First-principles data

## hydroxylated α-Al$_{2}$O$_{3}$(0001) termination with 15.3 μ-OH/nm², surface O atom (bonded to 2 Al, and to Al of the adsorbate; accepting an H bond from O; level with the adsorbate-free surface's top heavy atom; one of 2 alike) beside the adsorbed product of the step O-H* + O-AlMe(OiPr)* → (O)2Al(OiPr)* + CH4 (earlier: AlMe2(OiPr) monomer binds at O-H and loses Me as CH4), areal coverage of 0.73 per square nanometer
r2SCAN+rVV10 results
remark: the product may have lower forms
shortest bond length O-Al: 1.77 Å
longest bond length O-Al: 1.95 Å
bond length O-Al (to the adsorbate): 1.74 Å
hydrogen-bond length from H to its acceptor (accepted from O): 2.22 Å